Simulation summary

With MACE-MPA-0+D3(BJ) (machine-learned potential), we obtain for LaAuS2 (space group Pc, no. 7) a formation energy of -1.4 eV per atom. With DFT (PBEsol), we obtain for BaCaScTiO6 (space group F-43m) (remark: without LO-TO splitting) a highest zone-center phonon of 776 cm⁻¹.